Computed values

As dangling bond (backed by two Ga and one In) with added OH near the interface of Al2O3 on In0.5Ga0.5As(110), In0.5Ga0.5As side, 0.6 Å from interface 1, i.e. the upper (110) face of In0.5Ga0.5As meeting Al2O3 by DFT (r2SCAN) (remark: one site in one model; one charge is only metastable; a lower structure may be missing; the passivant doesn't stay bonded at the defect; the defect moves or rebonds away from this site; its depth differs with its charge; the same calculation in HSE06 missed its lab check) → E(-1/-2) − EV, with EV of In0.5Ga0.5As -0.07 eV